Simulation summary

crystal	case	theory	defect bond length d_P-N (shortest) [angstrom]
β-trisilicon tetranitride	P incorporated on the Si sublattice next to Ti incorporated on the Si sublattice, charge state -2, C1 symmetry	RPBE at r2SCAN's lattice	1.670